{"formula": "NiAu2ScO6", "sg": "#15", "case": "gold-197 Mössbauer spectra", "xc": "r2SCAN meta-GGA", "ΔEQ(Au) [mm/s]": -1.26, "electric field gradient Vzz at Au [×10²¹ V/m²]": -11.2, "EFG asymmetry parameter η at the Au site": 0.63}
{"formula": "IrAuB", "sg": "#70", "case": "iridium-193 Mössbauer spectra", "xc": "r2SCAN meta-GGA", "ΔEQ(Ir) [mm/s]": 0.83, "electric field gradient Vzz at Ir [×10²¹ V/m²]": 5.32, "EFG asymmetry parameter η at the Ir site": 0.33}